At the r2SCAN meta-GGA level, ZrNbN2 in P4/mmm shows a width of the hyperbolic range of photon energy of 0.00 eV, a chroma C* of 13, a lightness L* of 93, a redness a* of -2, a yellowness b* of 13 and a least plasma energy over polarisations of 8.86 eV.
At the r2SCAN+rVV10 level, a (111) slab of Pb(BF4)Cl in Pmn2_1 shows a surface energy of 0.33 J/m².
At the r2SCAN meta-GGA level, CaIn2N2 in R-3m shows a lattice thermal conductivity in its best direction at 300 K by the Boltzmann equation in r2SCAN of 18.22 W/(m K).
At the DD-r2SCANH with spin-orbit coupling level, Cs5Ga3Se7 in C2/m shows a calculated band gap of 4.11 eV.